Relaxed structures from a DFT study of interstitial B at the C core of the Lomer edge dislocation in SiC (F-43m)

They can include metastable forms and reference structures, such as a clean host or a free molecule. Learned potentials proposed many of the starting structures, and made any amorphous part.

The defect in the dipole's cell (BC280Si280, charge +1), relaxed in r2SCAN:
561
Lattice="15.3561 -15.482 -1.5404 15.3562 15.482 1.5401 0 0 12.3218" pbc="T T T"
Si 15.324 -13.819 0
C 13.92 -12.657 0
C 16.974 -12.724 0
Si 15.747 -9.399 0
Si 18.829 -9.44 0
Si 12.736 -9.326 0
Si 9.73 -9.212 0
C 14.274 -8.269 0
C 17.313 -8.303 0
C 20.435 -8.346 0
C 8.189 -8.201 0
C 11.27 -8.213 0
Si 6.652 -5.165 0
Si 9.724 -5.165 0
Si 12.727 -5.076 -0.001
Si 15.717 -4.993 -0.002
Si 18.806 -4.95 -0.001
Si 21.986 -4.874 0.015
Si 25.192 -4.939 -0.025
C 8.188 -4.179 0
C 5.184 -4.061 0
C 11.192 -4.061 0
C 14.153 -3.907 0
C 17.196 -3.857 0.001
C 20.325 -3.766 0.012
C 23.649 -3.752 -0.028
C 26.8 -3.808 -0.002
Si 7.037 -1.04 0
Si 9.332 -1.041 0
Si 4.186 -0.677 0
Si 12.179 -0.675 0
Si 1.143 -0.582 -0.001
Si 15.213 -0.575 -0.002
Si 18.279 -0.492 -0.011
Si 28.765 -0.515 -0.003
Si 25.59 -0.369 -0.007
C 15.082 -14.905 1.541
Si 14.076 -11.567 1.541
Si 17.127 -11.631 1.541
C 18.763 -10.557 1.54
C 15.666 -10.491 1.54
C 12.675 -10.383 1.539
Si 8.189 -7.188 1.54
Si 11.271 -7.192 1.54
Si 14.282 -7.201 1.54
Si 17.32 -7.194 1.54
Si 20.435 -7.2 1.54
C 6.644 -6.181 1.54
C 9.734 -6.181 1.54
C 12.774 -6.122 1.54
C 15.782 -6.084 1.54
C 18.864 -6.071 1.54
C 22 -6.031 1.54
Si 8.186 -3.177 1.54
Si 5.258 -3.019 1.54
Si 11.112 -3.019 1.54
Si 14.007 -2.823 1.54
Si 17.011 -2.757 1.54
Si 20.034 -2.67 1.54
Si 24.063 -2.734 1.54
Si 26.99 -2.686 1.54
C 6.774 -2.049 1.54
C 9.597 -2.049 1.54
C 3.943 -1.758 1.54
C 12.424 -1.756 1.54
C 15.413 -1.661 1.54
B 22.512 -1.689 1.54
C 18.431 -1.589 1.54
C 28.609 -1.613 1.54
C 25.539 -1.503 1.54
C 21.227 -1.202 1.54
Si 6.237 1.437 1.54
Si 10.129 1.437 1.54
Si 3.055 1.599 1.54
Si 13.307 1.603 1.54
Si 16.384 1.676 1.54
Si 19.389 1.799 1.54
Si 27.657 1.756 1.54
Si 22.239 2.1 1.54
Si 24.82 2.068 1.54
C 8.185 2.412 1.54
C 4.784 2.659 1.54
C 11.585 2.658 1.54
C 14.744 2.763 1.54
C 17.784 2.846 1.54
C 26.378 3.03 1.54
C 20.684 3.053 1.54
C 23.541 3.315 1.54
Si 6.624 5.948 1.54
Si 9.757 5.943 1.539
Si 12.908 6.034 1.539
Si 15.983 6.086 1.54
Si 18.993 6.163 1.54
Si 22.003 6.272 1.54
C 8.193 7.113 1.54
C 11.309 7.121 1.537
C 14.422 7.173 1.539
C 17.457 7.215 1.54
C 20.463 7.27 1.54
Si 19.006 10.406 1.54
Si 12.95 10.515 1.536
Si 16.02 10.486 1.539
C 14.543 11.617 1.54
C 17.581 11.573 1.54
Si 15.323 -13.82 3.082
C 13.921 -12.656 3.081
C 16.974 -12.724 3.081
Si 15.747 -9.399 3.081
Si 18.829 -9.44 3.081
Si 12.736 -9.326 3.08
Si 9.73 -9.213 3.08
C 14.274 -8.269 3.08
C 17.313 -8.303 3.081
C 20.435 -8.345 3.08
C 8.19 -8.201 3.08
C 11.27 -8.213 3.08
Si 6.653 -5.165 3.081
Si 9.724 -5.165 3.081
Si 12.727 -5.076 3.081
Si 15.717 -4.994 3.082
Si 18.806 -4.95 3.082
Si 21.986 -4.874 3.065
Si 25.192 -4.939 3.105
C 8.188 -4.179 3.081
C 5.184 -4.061 3.081
C 11.192 -4.061 3.081
C 14.153 -3.907 3.08
C 17.196 -3.857 3.08
C 20.325 -3.766 3.069
C 23.648 -3.752 3.108
C 26.8 -3.808 3.083
Si 7.037 -1.04 3.081
Si 9.332 -1.041 3.081
Si 4.186 -0.677 3.081
Si 12.18 -0.675 3.081
Si 1.143 -0.582 3.082
Si 15.213 -0.575 3.083
Si 18.279 -0.492 3.092
Si 28.765 -0.515 3.083
Si 25.59 -0.369 3.087
C 5.901 0.379 3.081
C 10.467 0.38 3.081
C 2.808 0.517 3.081
C 13.555 0.521 3.081
C 16.624 0.591 3.082
C 19.666 0.732 3.11
C 27.345 0.667 3.082
C 24.348 1.032 3.073
C 22.689 1.072 3.077
Si 8.186 3.579 3.081
Si 4.909 3.764 3.081
Si 11.463 3.762 3.081
Si 14.598 3.854 3.082
Si 17.642 3.931 3.085
Si 20.602 4.106 3.084
Si 26.476 4.09 3.079
Si 23.544 4.285 3.08
C 6.598 4.788 3.081
C 9.778 4.785 3.081
C 12.969 4.92 3.081
C 16.058 4.996 3.082
C 19.048 5.109 3.081
C 22.013 5.264 3.08
C 25.075 5.262 3.08
Si 8.203 8.268 3.081
Si 11.322 8.259 3.081
Si 14.422 8.281 3.081
Si 17.453 8.282 3.081
Si 20.464 8.291 3.081
C 9.776 9.425 3.081
C 12.886 9.396 3.081
C 15.956 9.395 3.081
C 18.961 9.36 3.08
Si 14.694 12.718 3.081
Si 17.714 12.658 3.08
C 16.3 13.813 3.08
Si 21.374 -0.223 3.179
C 15.074 -14.908 4.621
Si 14.077 -11.567 4.621
Si 17.127 -11.63 4.621
C 18.763 -10.556 4.621
C 15.666 -10.49 4.621
C 12.676 -10.382 4.62
Si 8.19 -7.187 4.621
Si 11.271 -7.192 4.621
Si 14.283 -7.201 4.621
Si 17.321 -7.192 4.621
Si 20.436 -7.196 4.618
Si 23.552 -7.209 4.621
C 6.644 -6.18 4.621
C 9.735 -6.18 4.621
C 12.775 -6.122 4.621
C 15.782 -6.084 4.622
C 18.865 -6.069 4.62
C 21.995 -6.019 4.614
Si 8.187 -3.176 4.621
Si 5.254 -3.019 4.621
Si 11.119 -3.019 4.621
Si 14.028 -2.822 4.621
Si 17.075 -2.756 4.622
Si 20.23 -2.654 4.62
Si 26.862 -2.676 4.621
Si 23.587 -2.535 4.611
C 6.772 -2.049 4.621
C 9.601 -2.049 4.621
C 3.935 -1.758 4.621
C 12.437 -1.757 4.62
C 15.449 -1.666 4.62
C 18.534 -1.6 4.618
C 28.546 -1.615 4.62
C 21.731 -1.457 4.599
C 25.342 -1.487 4.618
Si 6.237 1.437 4.621
Si 10.131 1.437 4.622
Si 3.054 1.599 4.622
Si 13.312 1.602 4.623
Si 16.392 1.674 4.627
Si 19.393 1.798 4.647
Si 27.658 1.756 4.623
Si 22.247 2.099 4.632
Si 24.828 2.069 4.617
C 8.185 2.412 4.621
C 4.783 2.659 4.621
C 11.587 2.657 4.622
C 14.748 2.762 4.623
C 17.788 2.848 4.63
C 26.383 3.033 4.617
C 20.69 3.054 4.625
C 23.547 3.315 4.618
Si 6.624 5.948 4.621
Si 9.757 5.943 4.622
Si 12.909 6.034 4.623
Si 15.984 6.086 4.623
Si 18.994 6.163 4.622
Si 22.004 6.272 4.621
C 8.193 7.113 4.622
C 11.31 7.121 4.624
C 14.423 7.174 4.622
C 17.457 7.215 4.622
C 20.464 7.27 4.621
Si 19.006 10.406 4.621
Si 12.95 10.516 4.625
Si 16.02 10.486 4.622
C 14.543 11.617 4.621
C 17.581 11.573 4.621
Si 15.32 -13.821 6.161
C 13.919 -12.656 6.161
C 16.973 -12.724 6.161
Si 15.748 -9.398 6.161
Si 18.829 -9.438 6.161
Si 12.736 -9.326 6.161
Si 9.731 -9.213 6.161
C 14.274 -8.269 6.161
C 17.314 -8.302 6.161
C 20.434 -8.343 6.16
C 8.191 -8.2 6.161
C 11.271 -8.213 6.161
Si 6.652 -5.164 6.161
Si 9.725 -5.165 6.161
Si 12.731 -5.075 6.161
Si 15.724 -4.99 6.161
Si 18.813 -4.943 6.161
Si 21.966 -4.868 6.158
Si 25.135 -4.882 6.162
C 8.188 -4.178 6.161
C 5.181 -4.061 6.161
C 11.195 -4.061 6.161
C 14.159 -3.907 6.161
C 17.207 -3.857 6.16
C 20.333 -3.781 6.157
C 26.76 -3.795 6.161
C 23.548 -3.682 6.156
Si 7.038 -1.04 6.161
Si 9.335 -1.04 6.161
Si 4.182 -0.677 6.161
Si 12.189 -0.677 6.161
Si 1.134 -0.584 6.162
Si 15.236 -0.579 6.162
Si 18.336 -0.507 6.163
Si 28.744 -0.518 6.162
Si 21.537 -0.357 6.167
Si 25.549 -0.367 6.163
C 5.899 0.378 6.161
C 10.472 0.378 6.161
C 2.804 0.516 6.161
C 13.567 0.517 6.161
C 16.651 0.582 6.161
C 19.743 0.683 6.163
C 27.333 0.667 6.161
C 22.721 1.066 6.16
C 24.36 1.058 6.16
Si 8.186 3.579 6.162
Si 4.909 3.764 6.161
Si 11.464 3.762 6.162
Si 14.601 3.853 6.163
Si 17.645 3.93 6.168
Si 20.606 4.106 6.165
Si 26.478 4.091 6.16
Si 23.546 4.283 6.161
C 6.597 4.789 6.161
C 9.778 4.785 6.162
C 12.97 4.92 6.163
C 16.06 4.997 6.164
C 19.05 5.109 6.163
C 22.016 5.265 6.161
C 25.076 5.262 6.16
Si 11.317 8.26 6.17
Si 14.418 8.283 6.164
Si 17.451 8.283 6.162
Si 20.463 8.292 6.161
C 9.771 9.422 6.177
C 12.881 9.397 6.165
C 15.953 9.395 6.162
C 18.959 9.36 6.161
Si 14.654 12.719 6.161
Si 17.701 12.658 6.161
C 16.278 13.811 6.161
C 15.074 -14.908 7.701
Si 14.077 -11.567 7.701
Si 17.127 -11.63 7.701
C 18.763 -10.555 7.701
C 15.666 -10.49 7.701
C 12.676 -10.382 7.702
Si 8.189 -7.187 7.701
Si 11.272 -7.191 7.701
Si 14.284 -7.2 7.701
Si 17.322 -7.191 7.701
Si 20.435 -7.195 7.701
Si 23.544 -7.202 7.701
C 6.643 -6.18 7.701
C 9.735 -6.18 7.701
C 12.776 -6.121 7.701
C 15.784 -6.083 7.701
C 18.864 -6.068 7.701
C 21.989 -6.022 7.701
Si 8.187 -3.176 7.701
Si 5.253 -3.018 7.701
Si 11.121 -3.018 7.701
Si 14.033 -2.822 7.701
Si 17.085 -2.756 7.701
Si 20.246 -2.661 7.701
Si 26.844 -2.67 7.701
Si 23.55 -2.53 7.701
C 6.772 -2.049 7.701
C 9.602 -2.049 7.701
C 3.933 -1.759 7.701
C 12.441 -1.758 7.701
C 15.456 -1.668 7.701
C 18.549 -1.606 7.701
C 28.537 -1.615 7.701
C 21.765 -1.477 7.701
C 25.325 -1.484 7.701
Si 6.236 1.437 7.701
Si 10.134 1.436 7.701
Si 3.052 1.599 7.701
Si 13.319 1.599 7.701
Si 16.406 1.667 7.701
Si 19.427 1.767 7.701
Si 27.655 1.754 7.701
Si 22.252 2.086 7.701
Si 24.833 2.078 7.701
C 8.185 2.411 7.701
C 4.782 2.658 7.701
C 11.59 2.656 7.701
C 14.756 2.758 7.701
C 17.806 2.835 7.701
C 20.698 3.048 7.701
C 26.387 3.038 7.701
C 23.545 3.316 7.701
Si 9.754 5.945 7.702
Si 6.622 5.95 7.701
Si 12.907 6.035 7.704
Si 15.982 6.088 7.702
Si 18.994 6.165 7.702
Si 22.006 6.272 7.701
C 8.188 7.117 7.702
C 11.306 7.122 7.707
C 14.419 7.175 7.703
C 17.456 7.216 7.702
C 20.464 7.271 7.702
Si 19.002 10.407 7.701
Si 12.924 10.528 7.702
Si 16.008 10.49 7.702
C 14.525 11.619 7.701
C 17.573 11.573 7.701
Si 15.323 -13.819 9.24
C 13.921 -12.656 9.241
C 16.974 -12.723 9.241
Si 15.747 -9.398 9.241
Si 18.829 -9.438 9.242
Si 12.736 -9.326 9.242
Si 9.73 -9.213 9.242
C 14.274 -8.269 9.241
C 17.313 -8.302 9.241
C 20.434 -8.343 9.242
C 8.189 -8.201 9.242
C 11.27 -8.213 9.241
Si 6.652 -5.164 9.241
Si 9.725 -5.164 9.241
Si 12.731 -5.075 9.241
Si 15.724 -4.99 9.241
Si 18.813 -4.943 9.241
Si 21.966 -4.868 9.245
Si 25.135 -4.882 9.24
C 8.188 -4.179 9.241
C 5.181 -4.061 9.241
C 11.195 -4.061 9.241
C 14.159 -3.906 9.241
C 17.207 -3.857 9.242
C 20.333 -3.781 9.245
C 26.76 -3.795 9.241
C 23.548 -3.682 9.246
Si 7.038 -1.04 9.241
Si 9.335 -1.041 9.241
Si 4.182 -0.677 9.241
Si 12.189 -0.677 9.241
Si 1.134 -0.584 9.241
Si 15.236 -0.58 9.241
Si 18.336 -0.507 9.239
Si 28.745 -0.518 9.24
Si 21.537 -0.357 9.235
Si 25.549 -0.367 9.239
C 5.899 0.378 9.241
C 10.472 0.378 9.242
C 2.804 0.516 9.241
C 13.567 0.517 9.241
C 16.651 0.581 9.241
C 19.743 0.682 9.24
C 27.333 0.667 9.242
C 22.721 1.066 9.242
C 24.36 1.058 9.242
Si 8.185 3.579 9.241
Si 4.909 3.764 9.241
Si 11.463 3.761 9.241
Si 14.601 3.852 9.24
Si 17.645 3.93 9.235
Si 20.606 4.106 9.237
Si 26.478 4.091 9.243
Si 23.546 4.283 9.241
C 6.596 4.789 9.241
C 9.776 4.785 9.241
C 12.97 4.918 9.241
C 16.06 4.996 9.239
C 19.05 5.109 9.24
C 22.016 5.265 9.242
C 25.076 5.262 9.242
Si 11.303 8.275 9.241
Si 14.412 8.287 9.241
Si 17.448 8.285 9.241
Si 20.462 8.293 9.241
C 9.747 9.449 9.241
C 12.87 9.404 9.242
C 15.948 9.397 9.241
C 18.957 9.361 9.241
Si 14.645 12.721 9.241
Si 17.697 12.659 9.241
C 16.273 13.81 9.241
C 15.082 -14.905 10.781
Si 14.076 -11.567 10.781
Si 17.127 -11.63 10.781
C 18.763 -10.556 10.781
C 15.666 -10.491 10.781
C 12.675 -10.383 10.782
Si 8.189 -7.187 10.781
Si 11.271 -7.191 10.781
Si 14.283 -7.2 10.781
Si 17.321 -7.192 10.781
Si 20.436 -7.196 10.784
Si 23.552 -7.209 10.781
C 6.643 -6.181 10.781
C 9.734 -6.18 10.781
C 12.775 -6.122 10.781
C 15.782 -6.084 10.781
C 18.865 -6.069 10.782
C 21.995 -6.019 10.788
Si 8.187 -3.176 10.782
Si 5.254 -3.019 10.782
Si 11.119 -3.018 10.782
Si 14.028 -2.822 10.781
Si 17.075 -2.756 10.781
Si 20.23 -2.654 10.782
Si 26.863 -2.677 10.781
Si 23.587 -2.535 10.791
C 6.772 -2.049 10.781
C 9.601 -2.049 10.782
C 3.935 -1.758 10.782
C 12.437 -1.757 10.782
C 15.449 -1.666 10.783
C 18.534 -1.6 10.784
C 28.546 -1.615 10.782
C 21.731 -1.457 10.803
C 25.342 -1.487 10.784
Si 6.237 1.437 10.781
Si 10.131 1.436 10.781
Si 3.054 1.599 10.781
Si 13.312 1.601 10.78
Si 16.392 1.674 10.776
Si 19.393 1.798 10.755
Si 27.658 1.756 10.779
Si 22.247 2.099 10.771
Si 24.828 2.068 10.785
C 8.185 2.411 10.781
C 4.783 2.659 10.781
C 11.586 2.657 10.781
C 14.748 2.761 10.78
C 17.788 2.848 10.773
C 26.383 3.033 10.785
C 20.69 3.053 10.777
C 23.547 3.315 10.785
Si 6.622 5.95 10.781
Si 9.754 5.945 10.78
Si 12.907 6.035 10.778
Si 15.983 6.086 10.779
Si 18.993 6.164 10.78
Si 22.004 6.272 10.781
C 8.188 7.117 10.781
C 11.306 7.121 10.776
C 14.42 7.174 10.779
C 17.456 7.215 10.78
C 20.463 7.27 10.781
Si 19.002 10.407 10.782
Si 12.924 10.528 10.781
Si 16.008 10.49 10.781
C 14.525 11.619 10.782
C 17.573 11.573 10.782
Si 21.375 -0.223 12.223
C 5.901 0.379 12.322
C 10.467 0.38 12.322
C 2.808 0.517 12.322
C 13.555 0.521 12.321
C 16.624 0.591 12.32
C 19.666 0.731 12.293
C 27.345 0.667 12.32
C 24.348 1.032 12.329
C 22.689 1.071 12.326
Si 8.185 3.579 12.321
Si 4.909 3.764 12.322
Si 11.462 3.762 12.321
Si 14.598 3.854 12.32
Si 17.641 3.931 12.318
Si 20.601 4.106 12.319
Si 26.476 4.09 12.323
Si 23.544 4.285 12.323
C 6.597 4.789 12.322
C 9.777 4.785 12.321
C 12.968 4.92 12.32
C 16.058 4.996 12.32
C 19.048 5.108 12.321
C 22.013 5.264 12.322
C 25.074 5.262 12.322
Si 11.317 8.26 12.313
Si 14.418 8.282 12.319
Si 17.451 8.283 12.321
Si 20.463 8.292 12.321
C 9.771 9.421 12.306
C 12.881 9.397 12.318
C 15.953 9.395 12.321
C 18.959 9.36 12.321
Si 14.654 12.719 12.322
Si 17.701 12.658 12.322
C 16.278 13.811 12.322
